Simulation summary

An In atom (neighbours O at 2.11, 2.13, 2.17, 2.17, 2.23 and 2.36 Å; nearest metal Zn at 2.92 Å; 5.3 Å from the defect) at an O vacancy (charge +1; the missing O was bonded to 2 In and 1 Ga; nearest metals Ga at 1.9 Å, In at 2.2 Å, In at 2.3 Å, Zn at 2.9 Å and In at 3.7 Å) in amorphous indium gallium zinc oxide with an atomic ratio of In:Ga:Zn = 1:2:1 was studied in HSE06 on r²SCAN geometries (remark: a learned potential made the glass; this form is never the stable one in HSE06), where its s contribution to the local spin moment in the PAW sphere equals 0.002 electrons, its p component of the local spin magnetization in the PAW sphere equals 0.002 electrons and its d contribution to the atomic spin moment inside the PAW sphere equals 0.001 electrons.

Within LAK on r²SCAN geometries, a Zn atom (neighbours O at 1.92, 1.97, 2.03 and 2.03 Å; nearest metal Zn at 2.85 Å; 5.23 Å from the defect) at an O vacancy (charge +1; the missing O was bonded to 1 Ga and 3 Zn; nearest metals Ga at 2.0 Å, Zn at 2.2 Å, Zn at 2.3 Å, Zn at 2.7 Å and Zn at 3.3 Å) in amorphous Ga-Zn mixed oxide with a molar Ga-to-Zn ratio of 1:2 (remark: a learned potential made the glass; this form is never the stable one in HSE06) is found to have a s contribution to the local spin moment in the PAW sphere of 0.002 electrons, a p component of the local spin magnetization in the PAW sphere of 0.001 electrons and a d contribution to the atomic spin moment inside the PAW sphere of 0.000 electrons.

Within LAK on r²SCAN geometries, an In atom (neighbours O at 2.09, 2.20, 2.21, 2.21, 2.25 and 2.27 Å; nearest metal Zn at 3.03 Å; 3.64 Å from the defect) at an O vacancy (charge +1; the missing O was bonded to 2 In and 2 Zn; nearest metals Zn at 2.0 Å, In at 2.0 Å, In at 2.4 Å, Zn at 2.8 Å and In at 3.4 Å) in amorphous indium gallium zinc oxide with an atomic ratio of In:Ga:Zn = 2:1:3 (remark: a learned potential made the glass; it may ionize in a larger cell; this form is never the stable one in HSE06) is found to have a s contribution to the local spin moment in the PAW sphere of 0.003 electrons, a p component of the local spin magnetization in the PAW sphere of -0.001 electrons and a d contribution to the atomic spin moment inside the PAW sphere of 0.000 electrons.

Within HSE06 on r²SCAN geometries, a Ga atom (neighbours O at 1.82, 1.83, 1.86 and 1.90 Å; nearest metal Ga at 3.10 Å; 4.42 Å from the defect) at an O vacancy holding one H (charge 0; as H on metal; the missing O was bonded to 2 Ga and 1 Zn; nearest metals Ga at 1.6 Å, Ga at 1.9 Å, Zn at 2.5 Å, Zn at 3.0 Å and Zn at 3.3 Å) in amorphous Ga-Zn mixed oxide with a molar Ga-to-Zn ratio of 1:1 (remark: a learned potential made the glass; this form is never the stable one in HSE06) is found to have a s contribution to the local spin moment in the PAW sphere of 0.001 electrons, a p component of the local spin magnetization in the PAW sphere of 0.001 electrons and a d contribution to the atomic spin moment inside the PAW sphere of 0.001 electrons.

Within HSE06 on r²SCAN geometries, an In atom (neighbours O at 2.04, 2.06, 2.07 and 2.09 Å; nearest metal In at 3.04 Å; 2.32 Å from the defect) at an O vacancy (charge +1; the missing O was bonded to 2 In and 1 Ga; nearest metals Ga at 1.8 Å, In at 2.3 Å, In at 2.6 Å, Zn at 2.7 Å and Ga at 3.1 Å) in low-density amorphous structure of InGaZnO<sub>4</sub> at 4.75 grams per cubic centimetre (remark: a learned potential made the glass; this form is never the stable one in HSE06) is found to have a s contribution to the local spin moment in the PAW sphere of 0.009 electrons, a p component of the local spin magnetization in the PAW sphere of 0.007 electrons and a d contribution to the atomic spin moment inside the PAW sphere of 0.005 electrons.

Within HSE06 on r²SCAN geometries, a Zn atom (neighbours O at 1.93, 1.94 and 2.00 Å; nearest metal Zn at 2.88 Å; 1.99 Å from the defect) at an O vacancy holding one H (charge 0; as H on metal; the missing O was bonded to 1 Ga and 3 Zn; nearest metals Ga at 1.7 Å, Zn at 2.0 Å, Zn at 2.0 Å, Zn at 2.2 Å and Zn at 3.1 Å) in amorphous Ga-Zn mixed oxide with a molar Ga-to-Zn ratio of 1:5 (remark: a learned potential made the glass; this form is never the stable one in HSE06) is found to have a s contribution to the local spin moment in the PAW sphere of 0.025 electrons, a p component of the local spin magnetization in the PAW sphere of 0.039 electrons and a d contribution to the atomic spin moment inside the PAW sphere of 0.014 electrons.

An In atom (neighbours O at 2.02, 2.05, 2.06 and 2.13 Å; nearest metal Ga at 3.24 Å; 2.78 Å from the defect) at an O vacancy (charge +1; the missing O was bonded to 2 In and 2 Ga; nearest metals Ga at 1.9 Å, In at 2.3 Å, Ga at 2.5 Å, In at 2.8 Å and In at 3.6 Å) in amorphous indium gallium zinc oxide with an atomic ratio of In:Ga:Zn = 2:3:1 was studied in LAK on r²SCAN geometries (remark: a learned potential made the glass; it may ionize in a larger cell; this form is never the stable one in HSE06), where its s contribution to the local spin moment in the PAW sphere equals 0.002 electrons, its p component of the local spin magnetization in the PAW sphere equals 0.000 electrons and its d contribution to the atomic spin moment inside the PAW sphere equals 0.001 electrons.

An O atom (neighbours Zn at 1.90 Å (which has 4 O), Zn at 1.95 Å (4 O), Zn at 1.97 Å (4 O), Zn at 2.10 Å (4 O); 3.32 Å from the defect) at an O vacancy holding one H (charge 0; as H on metal; the missing O was bonded to 4 Zn; nearest metals Zn at 1.5 Å, Zn at 2.3 Å, Zn at 2.9 Å, Zn at 3.1 Å and Zn at 3.2 Å) in amorphous indium gallium zinc oxide with an atomic ratio of In:Ga:Zn = 1:1:4 was studied in r²SCAN (remark: a learned potential made the glass; it may ionize in a larger cell; this form is never the stable one in HSE06), where its s contribution to the local spin moment in the PAW sphere equals 0.005 electrons and its p component of the local spin magnetization in the PAW sphere equals 0.031 electrons.

An In atom (neighbours O at 2.00, 2.08, 2.08, 2.09 and 2.64 Å; nearest metal Ga at 3.10 Å; 6.16 Å from the defect) at an O vacancy (charge +1; the missing O was bonded to 3 Ga; nearest metals Ga at 1.7 Å, Ga at 2.7 Å, Ga at 2.7 Å, Ga at 3.2 Å and Ga at 3.3 Å) in amorphous In-Ga mixed oxide with a molar In-to-Ga ratio of 1:5 was studied in LAK on r²SCAN geometries (remark: a learned potential made the glass; this form is never the stable one in HSE06), where its s contribution to the local spin moment in the PAW sphere equals 0.001 electrons, its p component of the local spin magnetization in the PAW sphere equals 0.000 electrons and its d contribution to the atomic spin moment inside the PAW sphere equals 0.000 electrons.

Within LAK on r²SCAN geometries, an In atom (neighbours O at 2.12, 2.12, 2.13 and 2.24 Å; nearest metal Zn at 3.02 Å; 2.12 Å from the defect) with the most spin in its sphere at an O vacancy (charge +1; the missing O was bonded to 4 In; nearest metals In at 2.1 Å, In at 2.3 Å, In at 2.4 Å, In at 2.4 Å and Zn at 3.3 Å) in amorphous In-Zn mixed oxide with a molar In-to-Zn ratio of 1:1 (remark: a learned potential made the glass; it may ionize in a larger cell; this form is never the stable one in HSE06) is found to have a s contribution to the local spin moment in the PAW sphere of 0.063 electrons, a p component of the local spin magnetization in the PAW sphere of 0.039 electrons and a d contribution to the atomic spin moment inside the PAW sphere of 0.003 electrons.

A Ga atom (neighbours O at 1.86, 1.92, 1.95, 1.96 and 2.07 Å; nearest metal Ga at 2.87 Å; 4.39 Å from the defect) at interstitial H (charge 0; as a hydroxyl; nearest metals Ga at 2.1 Å, Ga at 2.4 Å, Ga at 2.6 Å, Ga at 2.9 Å and Ga at 3.4 Å) in Ga<sub>2</sub>O<sub>3</sub> in the amorphous phase was studied in HSE06 on r²SCAN geometries (remark: a learned potential made the glass; this form is never the stable one in HSE06), where its s contribution to the local spin moment in the PAW sphere equals 0.001 electrons, its p component of the local spin magnetization in the PAW sphere equals 0.001 electrons and its d contribution to the atomic spin moment inside the PAW sphere equals 0.001 electrons.

An O atom (neighbours In at 2.19 Å (which has 4 O), In at 2.21 Å (5 O), In at 2.26 Å (6 O), In at 2.35 Å (4 O); 2.92 Å from the defect) at an O vacancy (charge +1; the missing O was bonded to 1 In, 1 Ga and 1 Zn; nearest metals In at 1.5 Å, Zn at 2.1 Å, Zn at 2.8 Å, Ga at 3.2 Å and Ga at 3.4 Å) in amorphous indium gallium zinc oxide with an atomic ratio of In:Ga:Zn = 4:2:3 was studied in HSE06 on r²SCAN geometries (remark: a learned potential made the glass; this form is never the stable one in HSE06), where its s contribution to the local spin moment in the PAW sphere equals 0.009 electrons and its p component of the local spin magnetization in the PAW sphere equals 0.053 electrons.

An H atom (neighbours Ga at 1.68 Å (which has 4 O), Ga at 1.68 Å (4 O); nearest O at 2.39 and 2.55 Å) at an O vacancy holding one H (charge 0; as H on metal; the missing O was bonded to 3 Ga; nearest metals Ga at 1.5 Å, Ga at 2.0 Å, Ga at 2.7 Å, Zn at 2.8 Å and Zn at 3.4 Å) in amorphous Ga-Zn oxide (Ga:Zn = 2:1) was studied in r²SCAN (remark: a learned potential made the glass; this form is never the stable one in HSE06), where its s contribution to the local spin moment in the PAW sphere equals 0.002 electrons.

Within r²SCAN, an O atom (neighbours Zn at 1.98 Å (which has 4 O), In at 2.08 Å (5 O), In at 2.14 Å (6 O); 3.71 Å from the defect) at an O vacancy holding one H (charge 0; as H on metal; the missing O was bonded to 3 Ga; nearest metals Ga at 1.8 Å, Ga at 2.0 Å, Ga at 2.3 Å, In at 2.9 Å and Zn at 3.1 Å) in amorphous indium gallium zinc oxide with an atomic ratio of In:Ga:Zn = 1:4:1 (remark: a learned potential made the glass; the structure isn't a minimum in HSE06; this form is never the stable one in HSE06) is found to have a s contribution to the local spin moment in the PAW sphere of 0.007 electrons and a p component of the local spin magnetization in the PAW sphere of 0.076 electrons.

A Zn atom (neighbours O at 1.90, 1.94 and 2.06 Å; H at 1.62 Å; nearest metal Ga at 2.99 Å; 1.62 Å from the defect) at interstitial H (charge 0; as H on metal; nearest metals Zn at 1.6 Å, In at 2.2 Å, Ga at 2.5 Å, Ga at 3.1 Å and Ga at 3.2 Å) in amorphous In-Ga-Zn oxide (In:Ga:Zn = 1:3:2) was studied in HSE06 on r²SCAN geometries (remark: a learned potential made the glass; the structure isn't a minimum in HSE06; this form is never the stable one in HSE06), where its s contribution to the local spin moment in the PAW sphere equals 0.007 electrons, its p component of the local spin magnetization in the PAW sphere equals 0.021 electrons and its d contribution to the atomic spin moment inside the PAW sphere equals 0.026 electrons.

An O atom (neighbours Ga at 1.87 Å (which has 3 O), Zn at 1.95 Å (4 O), Zn at 2.07 Å (4 O), In at 2.31 Å (6 O); 3.16 Å from the defect) at an O vacancy (charge +1; the missing O was bonded to 1 Ga and 2 Zn; nearest metals Ga at 1.8 Å, Zn at 2.0 Å, Zn at 2.4 Å, Zn at 3.5 Å and Zn at 3.7 Å) in amorphous indium gallium zinc oxide with an atomic ratio of In:Ga:Zn = 1:1:2 was studied in HSE06 on r²SCAN geometries (remark: a learned potential made the glass; this form is never the stable one in HSE06), where its s contribution to the local spin moment in the PAW sphere equals 0.005 electrons and its p component of the local spin magnetization in the PAW sphere equals 0.049 electrons.

Within HSE06 on r²SCAN geometries, an In atom (neighbours O at 2.10, 2.13, 2.15, 2.15 and 2.23 Å; nearest metal Ga at 3.18 Å; 3.82 Å from the defect) at an O vacancy holding one H (charge 0; as H on metal; the missing O was bonded to 3 In and 1 Ga; nearest metals Ga at 1.8 Å, In at 2.2 Å, In at 2.4 Å, In at 2.8 Å and Ga at 3.0 Å) in amorphous In-Ga oxide (In:Ga = 1:2) (remark: a learned potential made the glass; this form is never the stable one in HSE06) is found to have a s contribution to the local spin moment in the PAW sphere of 0.003 electrons, a p component of the local spin magnetization in the PAW sphere of 0.002 electrons and a d contribution to the atomic spin moment inside the PAW sphere of 0.001 electrons.

Within HSE06 on r²SCAN geometries, an H atom (neighbours Zn at 1.75 Å (which has 4 O), Zn at 1.82 Å (3 O); nearest O at 2.33 and 2.44 Å) with the most spin in its sphere at interstitial H (charge 0; as H on metal; nearest metals Zn at 1.7 Å, Zn at 1.8 Å, In at 2.9 Å, In at 3.3 Å and In at 3.5 Å) in amorphous indium gallium zinc oxide with an atomic ratio of In:Ga:Zn = 2:1:2 (remark: a learned potential made the glass; the structure isn't a minimum in HSE06; this form is never the stable one in HSE06) is found to have a s contribution to the local spin moment in the PAW sphere of 0.228 electrons.

Within LAK on r²SCAN geometries, a Ga atom (neighbours O at 1.88, 1.89, 1.89 and 1.89 Å; nearest metal Ga at 2.99 Å; 1.97 Å from the defect) at an O vacancy (charge +1; the missing O was bonded to 3 Ga; nearest metals Ga at 1.8 Å, Ga at 2.0 Å, Ga at 2.3 Å, Ga at 3.2 Å and Ga at 3.7 Å) in amorphous Ga-Zn oxide (Ga:Zn = 5:1) (remark: a learned potential made the glass; this form is never the stable one in HSE06) is found to have a s contribution to the local spin moment in the PAW sphere of 0.011 electrons, a p component of the local spin magnetization in the PAW sphere of 0.011 electrons and a d contribution to the atomic spin moment inside the PAW sphere of 0.007 electrons.

A Ga atom (neighbours O at 1.86, 1.87 and 1.88 Å; nearest metal Zn at 2.79 Å; 1.86 Å from the defect) with the most spin in its sphere at an O vacancy (charge +1; the missing O was bonded to 1 In, 1 Ga and 1 Zn; nearest metals Zn at 1.7 Å, Ga at 1.9 Å, In at 2.7 Å, Zn at 3.3 Å and Zn at 3.3 Å) in amorphous indium gallium zinc oxide with an atomic ratio of In:Ga:Zn = 5:1:6 was studied in r²SCAN (remark: a learned potential made the glass; it may ionize in a larger cell; this form is never the stable one in HSE06), where its s contribution to the local spin moment in the PAW sphere equals 0.076 electrons, its p component of the local spin magnetization in the PAW sphere equals 0.085 electrons and its d contribution to the atomic spin moment inside the PAW sphere equals 0.008 electrons.

Within LAK on r²SCAN geometries, an In atom (neighbours O at 2.07, 2.17, 2.18, 2.19 and 2.40 Å; H at 1.91 Å; nearest metal Zn at 3.05 Å; 1.91 Å from the defect) at interstitial H (charge 0; as H on metal; nearest metals In at 1.9 Å, Ga at 2.0 Å, Zn at 2.4 Å, In at 3.5 Å and Zn at 3.6 Å) in amorphous indium gallium zinc oxide with an atomic ratio of In:Ga:Zn = 3:1:1 (remark: a learned potential made the glass; the structure isn't a minimum in HSE06; this form is never the stable one in HSE06) is found to have a s contribution to the local spin moment in the PAW sphere of -0.009 electrons, a p component of the local spin magnetization in the PAW sphere of -0.003 electrons and a d contribution to the atomic spin moment inside the PAW sphere of 0.018 electrons.

An In atom (neighbours O at 2.16, 2.16, 2.20, 2.23, 2.27 and 2.27 Å; nearest metal In at 3.12 Å; 5.22 Å from the defect) at an O vacancy (charge +1; the missing O was bonded to 4 In; nearest metals In at 2.1 Å, In at 2.1 Å, In at 2.4 Å, In at 2.4 Å and Ga at 3.8 Å) in amorphous In-Ga oxide (In:Ga = 2:1) was studied in r²SCAN (remark: a learned potential made the glass; it may ionize in a larger cell), where its s contribution to the local spin moment in the PAW sphere equals 0.002 electrons, its p component of the local spin magnetization in the PAW sphere equals 0.001 electrons and its d contribution to the atomic spin moment inside the PAW sphere equals 0.000 electrons.

A Ga atom (neighbours O at 1.79, 1.84 and 1.84 Å; nearest metal In at 3.01 Å; 2.13 Å from the defect) with the most spin in its sphere at an O vacancy (charge +1; the missing O was bonded to 2 In, 1 Ga and 1 Zn; nearest metals Ga at 2.1 Å, In at 2.2 Å, In at 2.5 Å, Zn at 2.5 Å and In at 3.5 Å) in amorphous indium gallium zinc oxide with an atomic ratio of In:Ga:Zn = 5:1:3 was studied in LAK on r²SCAN geometries (remark: a learned potential made the glass; the structure isn't a minimum in HSE06; it may ionize in a larger cell; this form is never the stable one in HSE06), where its s contribution to the local spin moment in the PAW sphere equals 0.030 electrons, its p component of the local spin magnetization in the PAW sphere equals 0.042 electrons and its d contribution to the atomic spin moment inside the PAW sphere equals 0.012 electrons.

An In atom (neighbours O at 2.13, 2.14, 2.16, 2.23 and 2.23 Å; nearest metal Zn at 3.09 Å; 2.7 Å from the defect) at an O vacancy (charge +1; the missing O was bonded to 4 In; nearest metals In at 2.2 Å, In at 2.3 Å, In at 2.4 Å and In at 2.7 Å) in amorphous In-Ga-Zn oxide (In:Ga:Zn = 10:1:1) was studied in r²SCAN (remark: a learned potential made the glass; it may ionize in a larger cell; this form is never the stable one in HSE06), where its s contribution to the local spin moment in the PAW sphere equals 0.009 electrons, its p component of the local spin magnetization in the PAW sphere equals 0.000 electrons and its d contribution to the atomic spin moment inside the PAW sphere equals 0.000 electrons.

Within HSE06 on r²SCAN geometries, an In atom (neighbours O at 2.07, 2.09, 2.15, 2.25, 2.40 and 2.47 Å; nearest metal Zn at 3.03 Å; 4.48 Å from the defect) at an O vacancy (charge +1; the missing O was bonded to 3 In and 1 Zn; nearest metals In at 1.4 Å, In at 2.5 Å, In at 2.6 Å, Zn at 2.6 Å and Zn at 3.6 Å) in amorphous indium gallium zinc oxide with an atomic ratio of In:Ga:Zn = 2:1:1 (remark: a learned potential made the glass; it may ionize in a larger cell; this form is never the stable one in HSE06) is found to have a s contribution to the local spin moment in the PAW sphere of 0.006 electrons, a p component of the local spin magnetization in the PAW sphere of 0.003 electrons and a d contribution to the atomic spin moment inside the PAW sphere of 0.001 electrons.

Within r²SCAN, a Ga atom (neighbours O at 1.83, 1.83, 1.86 and 1.93 Å; nearest metal In at 2.95 Å; 4.88 Å from the defect) at an O vacancy (charge +1; the missing O was bonded to 1 In, 1 Ga and 1 Zn; nearest metals In at 2.2 Å, Ga at 2.5 Å, Zn at 2.6 Å, Zn at 2.7 Å and In at 3.4 Å) in amorphous indium gallium zinc oxide with an atomic ratio of In:Ga:Zn = 3:2:1 (remark: a learned potential made the glass; it may ionize in a larger cell; this form is never the stable one in HSE06) is found to have a s contribution to the local spin moment in the PAW sphere of 0.007 electrons, a p component of the local spin magnetization in the PAW sphere of 0.003 electrons and a d contribution to the atomic spin moment inside the PAW sphere of 0.001 electrons.

An In atom (neighbours O at 2.10, 2.11, 2.11, 2.20 and 2.35 Å; nearest metal In at 3.08 Å; 2.36 Å from the defect) at an O vacancy (charge +1; the missing O was bonded to 1 In, 1 Ga and 2 Zn; nearest metals Ga at 1.7 Å, Zn at 2.3 Å, In at 2.4 Å, Zn at 2.5 Å and Zn at 3.3 Å) in amorphous indium gallium zinc oxide with an atomic ratio of In:Ga:Zn = 4:1:1 was studied in LAK on r²SCAN geometries (remark: a learned potential made the glass; it may ionize in a larger cell; this form is never the stable one in HSE06), where its s contribution to the local spin moment in the PAW sphere equals 0.013 electrons, its p component of the local spin magnetization in the PAW sphere equals 0.018 electrons and its d contribution to the atomic spin moment inside the PAW sphere equals 0.008 electrons.